Simulation summary

Task: estimate the r2SCAN+rVV10 result for the reaction Ru(dmbd)(CO)3 → Ru(CO)3* + dmbd* (Ru(dmbd)(CO)3 = tricarbonyl(2,3-dimethylbutadiene)ruthenium) at a full inhibitor layer of butylphosphonic acid (bound by BuPO3H2 → PC4H10O3* + ½ H2; 5.6 per nm²) on clean (100) surface of TiN (slab cell with a surface area of 1.78 nm²) (remark: not checked against measurements; a structure isn't fully relaxed; a surface atom is drawn up, over an unknown barrier; from a constrained structure, not a true saddle; its electronic state is in doubt; the inhibitors move aside, over an unknown barrier).
Answer: transition-state level, with the zero of energy at the separated reactants 9.11 eV, transition-state energy relative to the adsorbed state 9.55 eV and TS energy on the inhibited surface relative to that on the uninhibited surface, each at its best site 10.17 eV

Q: What does LAK ΔSCF on r2SCAN geometries give for a Ga atom (neighbours O at 1.84, 1.86 and 1.90 Å; H at 1.53 Å; nearest metal Zn at 2.99 Å; 1.53 Å from the defect) at an O vacancy holding two H (charge 0; as two H on metals; the missing O was bonded to 1 In, 1 Ga and 1 Zn; nearest metals Ga at 2.2 Å, Zn at 2.2 Å, In at 2.3 Å, Zn at 3.3 Å and Zn at 3.5 Å) in amorphous indium gallium zinc oxide with an atomic ratio of In:Ga:Zn = 1:3:6 (remark: not checked against measurements; a learned potential made the glass)?
A: The EB(Ga 2p) − ⟨EB(Ga 2p, defect-free film)⟩ is -0.25 eV.

Task: estimate the PBEsol result for RP Sr2ZrO4 (cell and ions fully relaxed at 0 GPa, P42/ncm, Ruddlesden-Popper prototype axes ordered a ≤ b).
Answer: unit cell parameter a 4.139 Å, cell length b 4.139 Å, unit-cell edge length c 12.416 Å and cell volume divided by the number of formula units 106.38 Å3

Task: estimate the one-shot HSE06 on r2SCAN+rVV10 orbitals and geometries result for an unsupported 5-cation-layer (111) slab cleaved from ferroelectric o-HfO2 (Pca21) (polar axis: c, biaxial strain: -3%, adsorbates: none, face labels: by as-cut polarization) (remark: not checked against measurements; the film left that phase as it relaxed, and what it became depends on the search; the k-mesh can miss a band edge).
Answer: IP of the P+ surface 8.22 eV, IE of the P⁻ face 8.23 eV, electron affinity (positive polarization face) 2.17 eV, E_vac − E_CBM at the negative polar face 2.18 eV and computed energy gap (counting any surface states) 6.05 eV

Q: What does HISS + transition-state theory with r2SCAN prefactors give for H at an interstitial site in amorphous In-Ga-Zn oxide (In:Ga:Zn = 4:2:3 at. ratio) (per-site values, averaged) (remark: a learned potential made the glass; not checked against measurements)?
A: The order of magnitude (log10) of the per-second rate at which the proton moves to another O by its lowest-barrier hop at 100 °C, charge state +1 is 4.3, the order of magnitude (log10) of the per-second rate at which the proton moves to another O by its lowest-barrier hop at 250 °C, charge state +1 is 6.8 and the order of magnitude (log10) of the per-second rate at which the proton moves to another O by its lowest-barrier hop at 400 °C, charge state +1 is 8.2.

Q: What does r2SCAN-D4/SMD//B3LYP-D4 give for acid hydrolysis of the Si–N bond of SiF2-NH in the SiF2NH(SiH2NH)2 ring (silicon nitride cluster model) with H3O⁺ in aqueous solution (explicit solvation by 3 further H2O, 1 mol dm⁻³ etchant, by an associative mechanism) (remark: this method missed its lab check; in ωB97M-V/SMD it lies below a neighboring minimum, so is no barrier from that side)?
A: The ΔG‡(TS2, H transfer) measured from the separated reactants at 25 °C is 40.0 kJ mol⁻¹, the ΔG‡ of TS4 (H transfer) measured from the separated reactants at 25 °C is 15.6 kJ mol⁻¹ and the Gibbs energy of the sixth transition state relative to the separated reactants (2 H transfers, 25 °C) is -11.2 kJ/mol.

Task: estimate the PBEsol ΔSCF on r2SCAN+rVV10 geometries result for a C atom (in C3H9AlNO; bonded to H, O and 2 C) of the adsorbed product of the step N-AlMe(OiPr)* + NH3 → N-Al(NH2)(OiPr)* + CH4 (earlier: AlMe2(OiPr) monomer binds at N-H and loses Me as CH4) on NH2/H-terminated AlN(10-10) (one NH2 on each top-layer Al, one H on each top-layer N) (areal coverage of 1.08 per square nanometer) (remark: its lab check passed, but had no case like this; the product may have lower forms).
Answer: C 1s XPS peak position on a binding-energy scale zeroed at the adsorbate-free surface's vacuum level and calibrated with one measured line 290.91 eV

Task: estimate the PBE0-D3(BJ)/SMD//B3LYP-D4 result for the aqueous reaction H2O + SiF3(OB(OH)2) → B(OH)3 + SiF3(OH) (undissociated molecules at 1 mol/L in pure water, no explicit solvent) (remark: checked against only a few measurements).
Answer: free-energy change ΔG from reactants to products at 25 °C -15.4 kJ mol⁻¹

Task: estimate the HSE06-D3(BJ)//r2SCAN+rVV10 result for the reaction O-Zr(C5H5)(NMe2)2* + O3 → O-Zr(NMe2)2(C5H5O3)* (oxidant's insertion; following O-H* + ZrCp(NMe2)3 → O-Zr(C5H5)(NMe2)2* + HNMe2; the grafted Zr is bonded to two O of the surface) on hydroxylated m-ZrO2(-111) (4.5 bridging OH nm⁻²) (lateral cell area of 1.33 nm²) (remark: not checked against measurements; a higher saddle may lie on the way; an electron probably moves on adsorption; one determinant describes ozone poorly; the surface has already gained unpaired spins).
Answer: forward reaction barrier from the adsorbed state 1.47 eV

Q: What does r2SCAN+rVV10 give for the reaction [C4H7O]* + HfCl4 → Cl* + [C4H7O]HfCl3* at a full inhibitor layer of butanoic acid (bound by nPrCOOH → C4H7O* + O* + ½ H2; 4.0 per nm²) on W(110) (clean surface) (slab cell with a surface area of 1.48 nm²) (remark: not checked against measurements)?
A: The transition-state level, with the zero of energy at the separated reactants is -0.72 eV, the transition-state energy relative to the adsorbed state is 0.65 eV and the ΔEr for forming the adsorbed products from the non-interacting reactants is -0.81 eV.

Task: estimate the r2SCAN+rVV10//rev-vdW-DF2 result for the reaction Rh(acac)3* + H* → Rh(acac)2* + Hacac* on Rh(111) precovered with 7.6 H per nm² (1.57 nm² cell, Hacac: acetylacetone (enol), acac: acetylacetonate) (remark: the same calculation in rev-vdW-DF2 missed its lab check on clean surfaces' barriers; the barrier may be too high, as the path starts above the reactants' lowest state; the energy of spin polarization is rev-vdW-DF2's; DFT didn't follow the whole path; the slab's lower magnetic state isn't used).
Answer: reaction barrier referenced to the separately adsorbed reactants 2.31 eV

Task: estimate the HSE06 ΔSCF on r2SCAN geometries result for the Hf(In)–V(In) center in monoclinic IGZO (space group #10) (Ga and Zn ordered in rows, charge -2, on the In site with 6 O at 2.15 to 2.21 Å and the In site with 6 O at 2.17 to 2.23 Å, atom: Hf with 6 O at 1.97 to 2.25 Å, part of the defect) (remark: such values missed their lab check, which had only other elements; the frozen core may make Hf's shifts 10 to 20% too large).
Answer: Hf 4f core-level shift with respect to Hf_Ga in the +1 charge state -0.94 eV

Task: estimate the rev-vdW-DF2 result for Mo((CH3)3CN) adsorbed on Si-terminated Mo5Si3(110) (remark: this method missed its lab check).
Answer: E_f (vs. Mo(s), CH4(g), NH3(g), H2(g)) 2.66 eV

Q: What does rev-vdW-DF2 give for the *Al(N(CH3)2)2 + *TiI4 → *Al(N(CH3)2)2I + *TiI3 step over the Al-terminated γ-TiAl (110) facet (remark: this method missed its lab check; an adsorbed state has a lower form, perhaps behind a barrier; the program warned about an electronic state; close to its periodic image, so may depend on the cell's size; a lower minimum lies just before the saddle; the top lies below the separated reactants or products)?
A: The reaction barrier referenced to the separately adsorbed reactants is -1.32 eV.

Q: What does HSE06 give for a regular Si-Si bond with added NH near the interface of SiO2 on Si(001) (model 3) (d_int = 1.6 Å (in Si, from interface #1)) (remark: one site in one model; shallow levels aren't counted; a lower structure may be missing)?
A: The stable charge state throughout the Si band gap is 0.00 e.

Q: What does r2SCAN+rVV10 give for free-standing pristine monolayer 1H-MoS2 (in a periodic sheet of 81 atoms)?
A: The computed gap between the filled and empty levels at Γ is 1.78 eV.

Task: estimate the LDA on r2SCAN+rVV10 geometries result for Y substituting for Hf at the 180° domain wall on (010) in ferroelectric orthorhombic (Pca2_1) HfO2 (opposite tetragonal-mode signs in the two domains, no polar-layer offset (locally Pbca), q = -1, defect at nonpolar parent coordinates (0, 0, 0), 53 Å² of DW per defect, DW motion with O crossing the cation plane) (remark: not checked against measurements).
Answer: barrier to domain-wall motion in the defect-free reference, same wall area 0.840 eV

Q: What does r2SCAN give for a regular Hf-O bond near the interface of HfO2/nitrided SiO2 on Si(001) (1.1 Å into the amorphous SiO2 from interface 2, the first interface of SiO2 with HfO2, total charge 0, reaction: Hf-O + H2O → Hf-OH + H-O) (remark: one path at one site in one model; not checked against measurements)?
A: The IS energy referenced to the separated reactants, neutral site and gas-phase H2O is -0.39 eV.

Task: estimate the r2SCAN-D4/SMD//B3LYP-D4 result for the aqueous cleavage of the Si-O bond of Si(OH)2-O in the ring Si(OH)2O(SiH2O)2 (a cluster model of strained SiO2) by F⁻ (explicit solvation by 3 further H2O, 1 mol dm⁻³ etchant, by an associative mechanism) (remark: this method missed its lab check).
Answer: overall free-energy barrier ΔG‡ (25 °C, largest climb from the reactants or any earlier minimum) 35.5 kJ mol⁻¹ and log10 of the per-bond transition state theory rate in s⁻¹ at 25 °C in 1 M etchant 6.6

Task: estimate the HSE06 ΔSCF on r2SCAN+rVV10 geometries result for an N atom (in C6H19HfN4; bonded to H, N and Hf; accepting an H bond from O) of the adsorbed product of the step O-Hf(NEtMe)3* + N2H4 → O-Hf(NEtMe)2(NHNH2)* + HNEtMe (earlier: Hf(NEtMe)4 binds at O-H and loses NEtMe as HNEtMe) on low-cristobalite SiO2 (101) facet terminated by single silanols at 4.9/nm² (areal coverage of 0.61 per square nanometer) (remark: its lab check passed, but had no case like this; the product may have lower forms).
Answer: N 1s XPS peak position on a binding-energy scale zeroed at the adsorbate-free surface's vacuum level and calibrated with one measured line 404.60 eV

Task: estimate the ωB97M-V/SMD//B3LYP-D4 result for the first transition state in the aqueous cleavage of the Si-O bond of Si(NH2)3-OSiH3 (a cluster model of silicon oxynitride) by acid hydrolysis with H3O⁺ (3 further explicit waters, etchant at 1 mol/L, associative path; at this point: Si-O forms).
Answer: Si–O(leaving group) Wiberg bond index 0.74, charge of the central Si in Knizia's intrinsic atomic orbital scheme 1.81 e, IAO partial charge of the leaving oxygen atom -1.01 e and Si-O Wiberg bond order (forming bond) 0.09

Q: What does ωB97M-V//ωB97X-D3(BJ) give for the gas-phase dissociative electron attachment e⁻ + HfH(iPr)3 → Hf(iPr)3 + H⁻ (remark: not checked against measurements)?
A: The thermodynamic threshold (T = 0 K) is 2.90 eV.

Q: What does rev-vdW-DF2//r2SCAN+rVV10 give for the reaction Cr(hfac)3* + 3 H* (on O) → Cr vacancy holding 3 H + Cr(hfac)3(g) at a top Cr atom (originally bonded to 5 O) on adsorbate-free Cr2O3(01-12) (A = 1.32 nm² per surface cell) (remark: not checked against measurements; a state may be metastable; crowded by its periodic images)?
A: The desorption energy of the volatile etch product is 3.38 eV.

Task: estimate the BEEF-vdW on rescaled rev-vdW-DF2 geometries result for the Br_Co defect 3.0 Å beneath the Co/Si-terminated (100) surface of CoSi (remark: the same calculation in rev-vdW-DF2 missed its lab check on pure metals; the clean slab may be magnetic; metastable, as a structure with a displaced host atom lies over 1 eV lower).
Answer: formation energy of substitutional Br on the Co site, with μ_Br from gas-phase HBr − ½ H2 and μ_Co from ferromagnetic bulk Co 6.40 eV

Q: What does r2SCAN give for an O vacancy near the interface of amorphous SiO2 on amorphous InGaZnO4 (model 2) (3.4 Å into the amorphous InGaZnO4 from interface 2, at a site bonded to 1 Ga + 1 In + 1 Zn) (remark: one site in one model; shallow levels aren't counted; includes a wider rearrangement of the stack; a lower structure may be missing)?
A: The stable charge state at the VBM of amorphous InGaZnO4 is 2 e and the q(EF = E_CBM), a-InGaZnO4 is 0.00 e.

Q: What does ωB97M(2)//PBE0-D3(BJ) give for the gas-phase reaction La(iBu)3 → La(iBu)2 + iBu (remark: not checked against measurements)?
A: The bond dissociation enthalpy at 298 K is 278.4 kJ mol⁻¹.

Task: estimate the ωB97M-V//ωB97X-D3(BJ) result for gaseous FeF2(CO)3 (name: tricarbonyldifluoroiron) (remark: a ground state's spin is unsure).
Answer: E(cation//cation) − E(cation//neutral) -0.34 eV

Task: estimate the r2SCAN+rVV10 result for Pt6 cluster on Cu(100) (remark: this method missed its lab check; reactions weren't searched for, so a lower one may exist).
Answer: energy of the configuration with broken surface bonds relative to the lowest-energy intact one -0.58 eV

Task: estimate the r2SCAN-D4/SMD//B3LYP-D4 with no outer waters result for the displacement of 2 H2O from [Sn(H2O)5]²⁺(aq) by C2H3N3(aq) to form [Sn(C2H3N3)(H2O)3]²⁺(aq) (ligand, in any protonation state: 1,2,4-triazole) (remark: the same calculation in ωB97M-V/SMD missed its lab check; the method's mean absolute error on like measurements is 8.8 log units).
Answer: log10 of the stability constant at 25 °C 0.5

Task: estimate the B2GP-PLYP-D3(BJ)//ωB97X-D3(BJ) result for gaseous TiMe (name: methyltitanium) (remark: the doublet is spin-contaminated, so the true gap may differ much).
Answer: relative electronic energy of the doublet state (quartet = 0) 0.35 eV

Q: What does PBEsol give for Cu3 cluster adsorbed on clean RuO2(110) (lowest-lying isomer found, unreacted with the support) (remark: the same calculation in r2SCAN+rVV10 missed its lab check; the slab's magnetism may be an artefact)?
A: The island binding energy per atom with respect to well-separated adatoms (> 0 if bound) is 0.70 eV, the reaction energy for cluster(N) → cluster(N−1) + isolated adatom, all adsorbed is 0.62 eV, the E_f/atom, referenced to the bulk metal is 0.91 eV and the average energy per atom needed to remove all atoms of the cluster from the surface to vacuum as free atoms is 3.16 eV.

Q: What does r2SCAN give for an O atom (bonded to 2 In and 1 Ga; 2.89 Å from the defect) at interstitial H (charge +1; as a hydroxyl; nearest metals In at 2.7 Å, In at 2.8 Å, In at 2.8 Å, Ga at 3.0 Å and In at 3.2 Å) in amorphous In-Ga-O with In:Ga = 3:1 (remark: such values missed their lab check; a learned potential made the glass; includes a lasting rearrangement of the glass)?
A: The oxygen-17 quadrupolar coupling C_Q is 5.88 MHz and the η (EFG) is 0.32.